Relaxed structures from a DFT study of gaseous NbF5(NHMe2); name: (dimethylamine)pentafluoroniobium

They can include metastable forms and fragments. An ion may have rearranged or come apart. Learned potentials proposed many of the starting structures.

The cation of NbF5(NHMe2) (2 C, 5 F, 7 H, 1 N and 1 Nb atoms, charge +1, doublet), relaxed in ωB97X-D3(BJ):
16
pbc="F F F"
Nb 1.984 1.713 1.977
F 2.66 0.162 2.653
F 2.67 2.407 0.437
F 0.459 2.415 2.687
F 3.058 2.755 3.029
F 0.831 0.618 0.843
C -0.911 -0.302 -2.195
N -0.83 -0.733 -0.832
C -1.584 -1.835 -0.312
H -0.249 0.555 -2.366
H -1.96 -0.04 -2.428
H -0.637 -1.146 -2.856
H -0.198 -0.229 -0.184
H -2.191 -1.478 0.541
H -0.88 -2.585 0.093
H -2.221 -2.277 -1.087

The anion of NbF5(NHMe2) (2 C, 5 F, 7 H, 1 N and 1 Nb atoms, charge -1, doublet), relaxed in ωB97X-D3(BJ):
16
pbc="F F F"
Nb -1.276 -0.816 -0.916
F -2.584 -1.949 -1.815
F -0.017 -0.926 -2.468
F -2.466 -0.607 0.677
F -1.817 0.943 -1.515
F -0.226 -2.115 0.04
C 0.135 0.614 1.601
N 0.294 0.594 0.145
C 1.67 0.316 -0.272
H 0.824 1.335 2.083
H 0.339 -0.395 1.987
H -0.908 0.856 1.846
H -0.014 1.478 -0.247
H 1.934 -0.7 0.058
H 2.389 1.038 0.164
H 1.723 0.334 -1.368

The neutral form of NbF4(NHMe2) (2 C, 4 F, 7 H, 1 N and 1 Nb atoms, doublet), relaxed in ωB97X-D3(BJ):
15
pbc="F F F"
Nb -0.749 0.3 1.677
F -0.555 2.159 1.379
F 0.625 -0.968 1.882
F -1.139 0.275 3.547
F -2.438 -0.078 0.902
C 1.302 0.669 -0.727
N -0.073 0.174 -0.538
C -0.268 -1.172 -1.107
H 1.374 1.693 -0.336
H 1.596 0.662 -1.79
H 1.99 0.022 -0.164
H -0.711 0.814 -1.006
H 0.369 -1.881 -0.559
H -1.319 -1.466 -0.984
H -0.001 -1.203 -2.176

The cation of NbF4(NHMe2) (2 C, 4 F, 7 H, 1 N and 1 Nb atoms, charge +1, singlet), relaxed in ωB97X-D3(BJ):
15
pbc="F F F"
Nb -0.547 0.668 1.628
F -2.258 0.507 1.058
F 0.304 2.216 1.23
F -0.907 1.034 3.375
F 0.431 -0.83 1.925
C 1.394 0.203 -0.808
N -0.072 0.171 -0.533
C -0.671 -1.129 -0.956
H 1.8 1.192 -0.554
H 1.584 -0.002 -1.871
H 1.889 -0.569 -0.203
H -0.5 0.898 -1.108
H -0.247 -1.936 -0.343
H -1.761 -1.097 -0.827
H -0.438 -1.327 -2.012

The anion of NbF4(NHMe2) (2 C, 4 F, 7 H, 1 N and 1 Nb atoms, charge -1, triplet), relaxed in ωB97X-D3(BJ):
15
pbc="F F F"
Nb -0.498 0.636 1.694
F -0.033 2.46 0.994
F 0.97 -0.714 1.931
F -0.792 1.096 3.653
F -2.344 -0.004 1.226
C 1.173 0.476 -1.036
N -0.161 0.081 -0.591
C -0.449 -1.332 -0.828
H 1.303 1.551 -0.848
H 1.347 0.256 -2.11
H 1.913 -0.072 -0.433
H -0.862 0.656 -1.046
H 0.242 -1.931 -0.216
H -1.476 -1.542 -0.497
H -0.331 -1.617 -1.894
